{"formula": "bare Ru(0001)", "case": "reaction HfCl4 → HfCl3* + Cl* at a full inhibitor layer of butanethiol (bound by BuSH → C4H9S* + ½ H2; 5.7 per nm²), less one molecule per cell,, 1.57 nm² cell, gas at 10 Pa", "xc": "transition-state theory on rev-vdW-DF2//r²SCAN+rVV10", "remark": "not checked against measurements; from a constrained structure, not a true saddle; the product can fall back, so it assumes a further step that takes 1 s; the top may be a constrained point on the way into the layer; with estimated vibrations", "log₁₀ of the net reaction rate per surface site (s⁻¹) at 150 °C, side reactions ignored": -6.3, "log₁₀ of the net reaction rate per surface site (s⁻¹) at 250 °C, side reactions ignored": -6.5, "log₁₀ of the net reaction rate per surface site (s⁻¹) at 350 °C, side reactions ignored": -7.5}
{"formula": "amorphous SiO2 surface with an OH density of 4.1 nm⁻²", "case": "reaction [C4H7O2]* + Hf(NMe2)4 → NMe2* + [C4H7O2]Hf(NMe2)3 (Hf(NMe2)4 = tetrakis(dimethylamido)hafnium) at a full inhibitor layer of butanoic acid (bound by nPrCOOH + OH* → C4H7O2* + H2O; 3.4 per nm²), less one molecule per cell,, supercell area of 1.45 nm²", "xc": "rev-vdW-DF2//r²SCAN+rVV10", "remark": "not checked against measurements; a higher saddle may lie on the way; an unconfirmed saddle; one patch of a glass that a learned potential made; the slab has a lower form", "transition-state energy relative to the separated reactants [eV]": 0.39, "E_TS − E_IS, with the adsorbed state as initial state (IS) [eV]": 1.21}
{"formula": "amorphous InGaZnO4 of low density (5.53 g/cm³)", "case": "O atom (bonded to 1 In and 3 Zn at 1.92 to 2.29 Å), defect-free, quenched sample 3", "xc": "HSE06 on r²SCAN geometries", "remark": "such values missed their lab check; a learned potential made the glass", "¹⁷O NMR quadrupolar coupling parameter C_Q [MHz]": -1.88}
{"formula": "the reaction MoH2* + H* → MoH* + H2* on Mo(110)", "xc": "RPBE//rev-vdW-DF2", "remark": "only an estimate, as no saddle converged", "activation barrier from reactants adsorbed at infinite separation [eV]": 1.18}
{"formula": "amorphous HfO2 surface with an OH density of 6.7 nm⁻²", "case": "reaction [C6H6N]* + HfCl4 → Cl* + [C6H6N]HfCl3 at a full inhibitor layer of aniline (bound by aniline + OH* → C6H6N* + H2O; 4.2 per nm²), supercell area of 1.19 nm²", "xc": "HSE06-D3(BJ)//r²SCAN+rVV10", "remark": "not checked against measurements; one patch of a glass that a learned potential made", "energy change of reaction from isolated reactants to adsorbed products [eV]": -1.06, "E(separated products) − E(separated reactants) [eV]": 0.02}
{"formula": "Si (elemental silicon)", "sg": "Fd-3m", "case": "interstitial Na at the (111) extrinsic stacking fault, defect charge of +1", "xc": "PBEsol on rescaled r²SCAN geometries (VASP)", "remark": "not checked against measurements", "E_seg at the lowest-energy site in or beside the fault (negative means bound) [eV]": -0.696}
{"formula": "gas-phase reaction WF6 + Si(OH)2(OSiH3)2 → W(OSi(OH)(OSiH3)2)F5 + HF", "case": "second reactant: a molecular model of a geminal silanol; surface modeled: silica", "xc": "ωB97X-D3(BJ)", "activation entropy at 298 K and 1 bar relative to the separated reactants on the singlet surface [J/(mol K)]": -186.3, "zero-point energy correction to the activation enthalpy from separated reactants (singlet pathway) [kJ mol⁻¹]": -1.4}
{"formula": "12.5 cat% Ce-doped t-ZrO2 (P42/nmc) with dopants filling, one after another, neighboring cation layers normal to the polar-phase a axis", "case": "unstrained Zr28Ce4O64 supercell", "xc": "DFT-LDA", "smallest of the three pseudocubic lattice parameters [Å]": 5.070, "intermediate pseudocubic lattice parameter [Å]": 5.071, "largest pseudocubic lattice parameter [Å]": 5.143}
{"formula": "reaction TiF4* + Si* → TiF3* + SiF* on Si-terminated C54-TiSi2(111)", "xc": "RPBE//rev-vdW-DF2", "remark": "this method puts whole depositions too far uphill; the surface itself rearranges", "surface reaction energy ΔE, each adsorbate in its own cell [eV]": 0.14}
{"formula": "H-covered GaN(0001)", "case": "reaction Al(CH3)3(g) + H* → Al(CH3)2* + CH4(g) (exchange with a surface group; the molecule's C atom bonds to the surface group's H atom, and the rest of the molecule stays on the surface) at a surface Ga atom, H on three top atoms in four, 1.05 nm² cell", "xc": "RPBE//r²SCAN+rVV10", "remark": "not checked against measurements; other bonds change too", "E(separated products) − E(separated reactants) [eV]": -0.92, "reaction energy ΔE, separated reactants → adsorbed products (before desorption) [eV]": -0.85, "desorption energy of the volatile product [eV]": -0.08}